At the PBEsol level, Ba$_{2}$TiVO$_{6}$ [P4/mmm] shows a net spin moment of 0.1 μB/atom.

At the r²SCAN level, HfSnSi2O8 [Immm] shows a reciprocal of the direction-averaged inverse hole effective mass of 1.537 mₑ.

At the PBE level, TaSi$_{2}$CGe$_{2}$ [Imm2] shows a formation energy of 0.3 eV per atom.

According to PBE, SrLuAl$_{4}$Ge$_{4}$ [P2/m] (+1.6% biaxial strain in the (001) plane) has a cell volume per atom of 22 A^3/atom.

According to PBE, YFe3Sn2 [P-62m] has a formation energy of -0.1 eV per atom.

At the PBEsol level, BaSrTi2O6 [P4/mmm] (+1.5% biaxial strain in the (100) plane, other dimensions held) (remark: doubtful) shows a reciprocal of the direction-averaged inverse hole effective mass of 1.172 mₑ.

At the PBEsol level, Hf$_{4}$Sn$_{2}$SiGeO$_{16}$ [P$\bar{4}$m2] (-3% uniaxial strain along [100], other dimensions held) (remark: doubtful: the cells may differ in a second way, such as a distortion that only some of them made, so their differences needn't come from the stated change) shows an energy relative to the unstrained structure of 10.56 meV atom⁻¹ and a tension-positive uniaxial stress of -10.45 GPa.

At the PBE level, ordered Ge$_{0.25}$Si$_{0.75}$ [C2] shows a mean density of states in a window of roughly ±0.2 eV centred on E$_{F}$ of 0.100 states/eV per atom.

According to PET-OMAD-S (machine-learned potential), TiSi$_{3}$C$_{4}$ [P3m1] has a cell volume per atom of 11 A^3/atom.

At the r²SCAN level, ZnSnPAs [I2$_{1}$2$_{1}$2$_{1}$] shows a formation energy of -0.3 eV per atom.

According to MACE-MPA-0 (machine-learned potential), NaSb [P4/mmm] (on the lattice of NaPb) has a C$_{44}$ of 7.25 GPa, a Poisson's ratio (Hill) of 0.265, a longitudinal sound velocity v$_{l}$ (polycrystalline) of 2.993 km s⁻¹, a polycrystalline transverse sound velocity of 1.691 km s⁻¹ and a Debye temperature Θ$_{D}$ from the average sound velocity of 181.9 K.

According to PBE, Ti$_{3}$In$_{2}$Ga$_{3}$ [P$\bar{6}$m2] has a formation energy of -0.2 eV per atom.

According to PBE, a sheet of TiSSe (on the lattice of SnSSe) has an electron affinity χ of 5.6 eV.

According to PBEsol, Zn$_{2}$HfSnO$_{6}$ [R3] (-1.2% biaxial strain in the (11-20) plane) has a cell volume per atom of 11 A^3/atom.

According to WC, bismuth niobate (BiNbO$_{4}$) [Cmmm] has an effective mass of electrons of 0.55 mₑ.

According to PET-MAD-S 1.6 (machine-learned potential), ordered Mg$_{0.5}$Zn$_{0.5}$Te [R3m] has a C$_{44}$ of 14.27 GPa, a Poisson's ratio (Hill) of 0.310, a longitudinal sound velocity v$_{l}$ (polycrystalline) of 3.695 km s⁻¹, a polycrystalline transverse sound velocity of 1.941 km s⁻¹ and a Debye temperature Θ$_{D}$ from the average sound velocity of 205.6 K.